Simulation summary

At the r2SCAN, by a search for non-collinear orders level, vanadium monoselenide (P6₃/mmc, no. 194) shows a net moment with spins free to turn of 0.00 μB per formula unit.